First-principles data

With r2SCAN+rVV10, we obtain for cubic TaAg₃S₄ (No. 215) an average on-site force constant of Ag of 66 N/m, an average on-site force constant of Ta of 387 N/m and an average on-site force constant of S of 152 N/m. Calculations on monoclinic Fe₄YBaO₇ (No. 5) with r2SCAN+U yield a net spin moment of 0.00 μB per atom.